Calculated properties

| Formula | Functional | Remark | ΔE of reaction with adsorbates at infinite separation [eV] |
|---|---|---|---|
| surface step CH3NC(CH3)NCH2* + O* → CH3NC(CH3)NCH* + OH* on the (10-11) face of ruthenium | optB88-vdW//rev-vdW-DF2 | not checked against measurements | 0.03 |